First-principles data

Formula & Space group & Case & Theory & Remark & Three-axis-averaged transverse orbital Δρ/ρ(0) at Bℓ = 100 T nm (ℓ the mean free path) [%] & Three-axis-averaged transverse orbital Δρ/ρ(0) at Bℓ = 1000 T nm (ℓ the mean free path) [%] & Orbital contribution to the longitudinal magnetoresistance at Bλ = 100 T nm, averaged over x, y and z [%] & Orbital contribution to the longitudinal magnetoresistance at Bλ = 1000 T nm, averaged over x, y and z [%] \\
\hline
zirconium monotelluride (ZrTe) & P-6m2 & r2SCAN structure & r2SCAN + Boltzmann transport with a constant mean free path & not checked against measurements; its Fermi surface is small, so slight doping could change this greatly & 2.8 & 130 & 0.61 & 6.5 \\
Cu-Be compound CuBe & Pm-3m & r2SCAN structure & HSE06 + Boltzmann transport with a constant mean free path & not checked against measurements & 0.26 & 9.5 & 0.089 & 5.0 \\
WCoB (tungsten cobalt boride) & Pnma & r2SCAN structure, axes b < a < c & r2SCAN + Boltzmann transport with a constant mean free path & not checked against measurements & 2.1 & 58 & 0.63 & 12 \\
NbNiSi (niobium nickel silicide) & Pnma & r2SCAN structure, axes b < a < c & LAK + Boltzmann transport with a constant mean free path & not checked against measurements & 2.5 & 56 & 1.6 & 30 \\